r2SCAN+SOC gives a (010)-oriented surface of PtRuO4 (space group P2_1/c, no. 14) (t_film = 4.5 Å) a workfunction of 6.30 eV.
MACE-MPA-0 (machine-learned potential) gives La incorporated on the Y sublattice in CuY3Mg3Si2 (space group P-62m, no. 189) (1 out of 9) a ΔE_sub of 0.21 eV.
r2SCAN-L predicts that CrW5Mo3 (space group Imm2, no. 44) (remark: doubtful: it includes the strain energy of another functional's geometry) has a formation enthalpy of 0.04 eV per atom.
r2SCAN+rVV10 predicts that a (100)-oriented surface of Bi2MnMgS4Br2 (space group C2/m, no. 12) (t_film = 12.5 Å) (remark: not the ground state) has an electron affinity (EA) of 3.93 eV.